Calculated properties

LiTlS (space group P4/nmm) was studied in r²SCAN, where its heat of formation equals -0.94 eV/atom.
TmPd₅In₄ (space group R3̄m, no. 166) was studied in GGA-PBE, where its heat of formation equals -0.63 eV/atom.
Ba$_5$PdAlPb (space group Fmmm) was studied in r²SCAN, where its cell volume per atom equals 40.8 Å³ per atom.
Within r²SCAN+rVV10, TlBiKrO$_2$ (space group Cmcm) is found to have a cell volume per atom of 26.9 Å³ per atom.
Bi$_2$PtO$_2$Br$_4$ (space group Pnnm) was studied in HSE, where its calculated smallest direct gap equals 2.29 eV.
Within r²SCAN, Na2ThF6 (space group P321) is found to have a mass per unit volume of 5.54 g/cm^3 and a cohesive energy E$_c$ of 5.32 eV/atom.
Within HSE, K$_2$AuAsS$_4$ (space group P2$_1$/m) is found to have a calculated band gap E$_g$ of 1.78 eV.
Within PBE+D3, H2IBrO2 (space group P-1) is found to have a heat of formation of -0.32 eV/atom.
Within r²SCAN, Ra$_3$FeO$_5$ (space group I422) is found to have a maximum on-site magnetic moment of 2.83 Bohr magnetons, a saturation magnetization of 0.00 T and a ferromagnetic stabilization energy relative to the lowest competing magnetic order of -2 meV per magnetic atom.
Within GGA-PBE, A15 Nb$_3$Sn is found to have a mass per unit volume of 8.77 g/cm^3, a signed distance to the hull of all other phases (positive above) of -90 meV per atom, a cohesive energy E$_c$ of 6.21 eV/atom and a DOS(E$_F$) of 1.91 per eV per atom. In the lab, it shows a density of 8.95 g/cm³ (Cr3Si type).
Within r²SCANh, Mg$_6$Al$_2$O$_9$ (space group P$\bar{3}$1m) is found to have a heat of formation of -3.04 eV/atom.
AlV$_2$S$_4$ (space group I4$_1$md) (transition: Néel) was studied in r²SCAN fit to orders, mean field, where its molecular-field Néel point (fit to ordered spin states) equals 503 K.